DFT results

Crystal, Symmetry, Method, "Optical dielectric constant (real part, 633 nm)", Imaginary part of the dielectric function at 633 nm
orthorhombic Mg1 Pt3, Cmmm, DFT-r2SCAN, -11, 14
monoclinic Au2 Ca1 Sn3, C2/m, DFT-r2SCAN, -5.9, 25
monoclinic Ir3 Ni1 Ru2, P21/m, DFT-r2SCAN, -28, 44
rhombohedral As8 Au1 Pd3, R-3, DFT-r2SCAN, 9.9, 33